{"formula": "adsorbed Au monomer at a type-B step (triangular microfacet) on Ti(0001)", "xc": "transition-state theory on PBEsol", "remark": "the same calculation in r2SCAN+rVV10 missed its lab check on barriers; the prefactor is assumed, and may be tenfold off", "single-path rate of adatom descent at the step via atomic exchange at 25 °C [s⁻¹]": 5.5e+07, "single-path rate of adatom descent at the step via atomic exchange at 100 °C [s⁻¹]": 4.3e+08, "single-path rate of adatom descent at the step via atomic exchange at 250 °C [s⁻¹]": 4.5e+09, "single-path rate of adatom descent at the step via atomic exchange at 400 °C [s⁻¹]": 1.6e+10}
{"formula": "adsorbed Ru monomer at a type-B step (triangular microfacet) on Re(0001)", "xc": "transition-state theory on RPBE with r2SCAN+rVV10's prefactor", "remark": "the same calculation in r2SCAN+rVV10 missed its lab check on barriers; the prefactor is assumed, and may be tenfold off", "single-path rate of adatom descent at the step via atomic exchange at 25 °C [s⁻¹]": 2.0, "single-path rate of adatom descent at the step via atomic exchange at 100 °C [s⁻¹]": 590, "single-path rate of adatom descent at the step via atomic exchange at 250 °C [s⁻¹]": 390000, "single-path rate of adatom descent at the step via atomic exchange at 400 °C [s⁻¹]": 1.4e+07}
{"formula": "Sn/Mo(110), single adatom at a close-packed step", "xc": "transition-state theory on r2SCAN+rVV10", "remark": "this method missed its lab check on barriers; the slab's magnetism may be an artefact; the prefactor is assumed, and may be tenfold off", "single-path rate of adatom descent at the step via atomic exchange at 25 °C [s⁻¹]": 4.6e-06, "single-path rate of adatom descent at the step via atomic exchange at 100 °C [s⁻¹]": 0.016, "single-path rate of adatom descent at the step via atomic exchange at 250 °C [s⁻¹]": 180, "single-path rate of adatom descent at the step via atomic exchange at 400 °C [s⁻¹]": 31000}
{"formula": "adsorbed Ti monomer at a type-B step (triangular microfacet) on Pd(111)", "xc": "transition-state theory on r2SCAN+rVV10 with PBEsol's prefactor", "remark": "this method missed its lab check on barriers; the adatom is metastable, as it's lower once it enters or rearranges the surface; the slab's magnetism may be an artefact; the prefactor is assumed, and may be tenfold off", "single-path rate of adatom descent at the step via atomic exchange at 25 °C [s⁻¹]": 1.7e+10, "single-path rate of adatom descent at the step via atomic exchange at 100 °C [s⁻¹]": 5.1e+10, "single-path rate of adatom descent at the step via atomic exchange at 250 °C [s⁻¹]": 1.8e+11}